Relaxed structures from a DFT study of the aqueous equilibrium [Pt(OH)4(H2O)2] + NO3⁻ + H⁺ ⇌ [Pt(NO3)(OH)3(H2O)2] + H2O; ligand, in any protonation state: nitrate

They can include metastable forms and fragments. Learned potentials proposed many of the starting structures.

A dissolved species (7 H, 1 N, 8 O and 1 Pt atoms, singlet), relaxed in B3LYP-D4 in a continuum of water:
17
pbc="F F F"
Pt -0.365 0.192 0.248
O 0.042 -1.453 -0.984
N 1.221 -1.841 -1.37
O 2.235 -1.263 -0.961
O 1.259 -2.786 -2.145
O -2.197 0.059 -0.435
O 0.112 1.499 -1.334
O -0.872 1.707 1.381
O 1.589 0.457 0.971
O -0.764 -1.064 1.693
H 2.141 -0.141 0.411
H -2.641 -0.593 0.134
H -0.019 2.426 -1.057
H -0.477 1.366 -2.101
H -1.827 1.824 1.237
H 1.66 0.124 1.885
H -1.095 -0.515 2.425

A dissolved species (7 H, 1 N, 8 O and 1 Pt atoms, singlet), relaxed in B3LYP-D4 in a continuum of water:
17
pbc="F F F"
Pt -0.169 -0.149 -0.374
O -0.447 1.381 1.025
N 0.015 1.385 2.242
O 0.776 0.489 2.624
O -0.342 2.309 2.958
O 1.152 1.134 -1.401
O -1.35 -1.353 0.617
O -0.004 -1.465 -1.817
O -1.703 0.688 -1.26
O 1.499 -1.025 0.553
H -2.25 -1.112 0.339
H -0.565 -2.213 -1.547
H -1.843 0.173 -2.073
H 1.705 0.649 -2.042
H 1.403 -1.994 0.603
H 1.472 -0.684 1.478
H 0.649 1.787 -1.924

A dissolved species (7 H, 1 N, 8 O and 1 Pt atoms, singlet), relaxed in B3LYP-D4 in a continuum of water:
17
pbc="F F F"
Pt -0.364 0.273 -0.14
O 1.324 -1.849 1.607
N 0.999 -2.368 0.533
O 0.336 -1.688 -0.355
O 1.274 -3.524 0.242
O 1.325 0.935 -1.212
O -1.062 2.104 -0.152
O -1.307 -0.132 -1.809
O -1.894 -0.33 0.919
O 0.602 0.705 1.678
H 1.331 1.907 -1.299
H 1.309 0.59 -2.125
H -1.872 2.073 0.386
H -1.795 0.68 -2.028
H -2.559 -0.616 0.27
H 1.055 -0.14 1.916
H 1.298 1.379 1.569

A dissolved species (7 H, 1 N, 8 O and 1 Pt atoms, singlet), relaxed in B3LYP-D4 in a continuum of water:
17
pbc="F F F"
Pt -0.518 0.005 0.184
O 0.198 1.337 -1.258
N 1.427 1.296 -1.695
O 2.198 0.437 -1.26
O 1.741 2.135 -2.527
O 0.365 -1.674 -0.743
O -1.298 -1.22 1.501
O -2.084 -0.183 -0.974
O -1.344 1.535 1.081
O 1.148 0.271 1.455
H 1.289 -1.464 -0.985
H 0.401 -2.44 -0.142
H -1.791 -0.654 2.12
H -2.672 -0.801 -0.506
H -2.197 1.665 0.632
H 1.154 -0.408 2.156
H 1.985 0.163 0.961

A dissolved species with 12 outer waters (31 H, 1 N, 20 O and 1 Pt atoms, singlet), relaxed in B3LYP-D4 in a continuum of water:
53
pbc="F F F"
Pt -0.464 -0.259 -0.46
O 0.626 0.415 -2.1
N 1.24 -0.321 -2.976
O 1.217 -1.55 -2.898
O 1.835 0.28 -3.864
O -0.277 -2.283 -0.811
O -1.526 -0.8 1.114
O -2.097 -0.258 -1.59
O -0.656 1.68 -0.082
O 1.245 -0.287 0.671
H 0.28 -2.341 -1.619
H 0.249 -2.756 -0.056
H -2.09 -0.045 1.405
H -2.647 -1.01 -1.286
H -1.55 1.953 -0.378
H 1.203 0.155 1.581
H 2.096 -0.014 0.209
O 3.465 -2.65 -0.095
H 3.542 -1.692 -0.291
H 4.302 -2.885 0.333
O -1.624 -0.547 -4.265
H -2.157 0.141 -4.688
H -1.789 -0.431 -3.296
O -0.815 2.441 2.48
H -0.653 3.394 2.553
H -0.69 2.211 1.516
O 3.301 2.218 -2.171
H 2.892 1.799 -2.948
H 2.553 2.69 -1.723
O 1.223 3.447 -0.895
H 1.495 3.89 -0.077
H 0.549 2.775 -0.613
O 1.071 -3.432 1.031
H 1.977 -3.124 0.783
H 0.812 -2.941 1.845
O -3.453 -2.344 -0.093
H -4.322 -2.028 0.196
H -2.807 -1.88 0.493
O -0.069 -1.898 3.076
H -0.642 -2.361 3.704
H -0.675 -1.507 2.387
O 3.565 0.188 -0.433
H 3.517 0.922 -1.11
H 4.192 0.497 0.238
O -3.223 1.23 2.03
H -2.496 1.788 2.392
H -3.802 1.017 2.777
O 1.13 0.617 3.107
H 0.679 -0.206 3.395
H 0.424 1.305 3.052
O -3.462 1.953 -0.698
H -3.127 1.116 -1.101
H -3.57 1.73 0.25
